First-principles data

The reaction N-H* + HfCp(OMe)3 → N-Hf(OMe)3* + CpH (HfCp(OMe)3 = (cyclopentadienyl)trimethoxohafnium) on AlN(0001) with three NH2 and one NH3 per four surface Al atoms (1.00 nm² slab cell, gas phase at 10 Pa) was studied in transition-state theory on ωB97M-V//r2SCAN+rVV10 (remark: r2SCAN+rVV10 missed its lab check on sticking probabilities; a lower path may exist; the polar slab has an unscreened field; with estimated vibrations), where its log10(r_net / s⁻¹) per site at 150 °C, competing reactions neglected equals -19.4, its log10(r_net / s⁻¹) per site at 250 °C, competing reactions neglected equals -16.7, its log10(r_net / s⁻¹) per site at 350 °C, competing reactions neglected equals -14.9 and its log10(r_net / s⁻¹) per site at 450 °C, competing reactions neglected equals -13.6. Within transition-state theory on r2SCAN+rVV10, the reaction CoCp(CO)2 → Co(C5H5)(CO)* + CO* (CoCp(CO)2 = dicarbonyl(cyclopentadienyl)cobalt) on pristine Ru(0001) (1.01 nm² slab cell, gas phase at 10 Pa) (remark: this method missed its lab check on sticking probabilities; an upper limit; no saddle was found) is found to have a log10(r_net / s⁻¹) per site at 150 °C, competing reactions neglected of 4.3, a log10(r_net / s⁻¹) per site at 250 °C, competing reactions neglected of 4.2, a log10(r_net / s⁻¹) per site at 350 °C, competing reactions neglected of 4.2 and a log10(r_net / s⁻¹) per site at 450 °C, competing reactions neglected of 4.2. The reaction O-H* + HfCp(NMe2)3 → O-Hf(C5H5)(NMe2)2* + HNMe2 (HfCp(NMe2)3 = (cyclopentadienyl)tris(dimethylamido)hafnium) at a full inhibitor layer of hexanethiol (bound by HexSH + OH* → C6H13S* + H2O; 4.2 per nm²) on amorphous HfO2 with 6.7 OH per nm² (1.19 nm² cell, gas at 10 Pa) was studied in transition-state theory on rev-vdW-DF2//r2SCAN+rVV10 (remark: not checked against measurements; from a constrained structure, not a true saddle; one patch of a glass that a learned potential made; the final products' energy is unknown; with estimated vibrations), where its log10(r_net / s⁻¹) per site at 150 °C, competing reactions neglected equals -66.7, its log10(r_net / s⁻¹) per site at 250 °C, competing reactions neglected equals -55.3 and its log10(r_net / s⁻¹) per site at 350 °C, competing reactions neglected equals -47.6. Within transition-state theory on rev-vdW-DF2//r2SCAN+rVV10, the reaction [C2H3O2]* + MoO2Br2 → Br* + [C2H3O2]MoO2Br at a full inhibitor layer of acetic acid (bound by AcOH + OH* → C2H3O2* + H2O; 3.4 per nm²) on a-SiO2 with an OH site density of 4.1 sites/nm² (1.45 nm² slab cell, gas phase at 10 Pa) (remark: not checked against measurements; a higher saddle may lie on the way; an unconfirmed saddle; one patch of a glass that a learned potential made; the by-product is still bonded; the slab has a lower form; with estimated vibrations) is found to have a log10(r_net / s⁻¹) per site at 250 °C, competing reactions neglected of -10.9, a log10(r_net / s⁻¹) per site at 400 °C, competing reactions neglected of -8.7 and a log10(r_net / s⁻¹) per site at 550 °C, competing reactions neglected of -7.3. The reaction MoCl5 → MoCl5* (between the inhibitors) at a full inhibitor layer of acetic acid (bound by AcOH → C2H3O2* + ½ H2; 6.7 per nm²), less one molecule per cell, on pristine Cu(111) (1.48 nm² slab cell, gas phase at 10 Pa) was studied in transition-state theory on optB88-vdW//r2SCAN+rVV10 (remark: not checked against measurements; from a constrained structure, not a true saddle; the adsorbed precursor is ionized, so this holds only at about one per cell; the inhibitors move aside, over an unknown barrier; the product can fall back, so it assumes a further step that takes 1 s; the top may be a constrained point on the way into the layer; with estimated vibrations), where its log10(r_net / s⁻¹) per site at 250 °C, competing reactions neglected equals 2.6, its log10(r_net / s⁻¹) per site at 400 °C, competing reactions neglected equals -1.0 and its log10(r_net / s⁻¹) per site at 550 °C, competing reactions neglected equals -3.2. The reaction Hf(NMe2)4 → Hf(NMe2)3* + NMe2* (Hf(NMe2)4 = tetrakis(dimethylamido)hafnium) at a full inhibitor layer of 1,3-diisopropylimidazol-2-ylidene (bound by IiPr → C9H15N2* + ½ H2; 1.3 per nm²) on bare W(110) (1.48 nm² cell, gas at 10 Pa) was studied in transition-state theory on optB88-vdW//r2SCAN+rVV10 (remark: not checked against measurements; from a constrained structure, not a true saddle; the product can fall back, so it assumes a further step that takes 1 s; the top may be a constrained point on the way into the layer; with estimated vibrations), where its log10(r_net / s⁻¹) per site at 150 °C, competing reactions neglected equals -7.0, its log10(r_net / s⁻¹) per site at 250 °C, competing reactions neglected equals -9.4 and its log10(r_net / s⁻¹) per site at 350 °C, competing reactions neglected equals -11.0. Within transition-state theory on optB88-vdW//r2SCAN+rVV10, the reaction AlEt3 → AlEt2* + Et* (AlEt3 = triethylaluminium) at a full inhibitor layer of butanethiol (bound by BuSH → C4H9S* + ½ H2; 5.9 per nm²) on bare Mo(110) (1.54 nm² cell, gas at 10 Pa) (remark: not checked against measurements; a higher saddle may lie on the way; an unconfirmed saddle; the inhibitors move aside, over an unknown barrier; the product can fall back, so it assumes a further step that takes 1 s; with estimated vibrations) is found to have a log10(r_net / s⁻¹) per site at 150 °C, competing reactions neglected of -39.8, a log10(r_net / s⁻¹) per site at 250 °C, competing reactions neglected of -35.1 and a log10(r_net / s⁻¹) per site at 350 °C, competing reactions neglected of -31.9. Within transition-state theory on r2SCAN+rVV10, the reaction O-H* + Mo(PhEt)2 → O-Mo(PhEt)(PhEt·H)* (Mo(PhEt)2 = bis(ethylbenzene)molybdenum) at a full inhibitor layer of acetic acid (bound by AcOH + OH* → C2H3O2* + H2O; 5.4 per nm²) on a-Al2O3 with an OH site density of 7.2 sites/nm² (1.11 nm² slab cell, gas phase at 10 Pa) (remark: not checked against measurements; a spectator ligand has slipped on or left its metal; an unconfirmed saddle; one patch of a glass that a learned potential made; the product can fall back, so it assumes a further step that takes 1 s; the reference layer relaxed to a lower form; the slab has a lower form; with estimated vibrations) is found to have a log10(r_net / s⁻¹) per site at 150 °C, competing reactions neglected of -50.1, a log10(r_net / s⁻¹) per site at 250 °C, competing reactions neglected of -41.4 and a log10(r_net / s⁻¹) per site at 350 °C, competing reactions neglected of -37.1.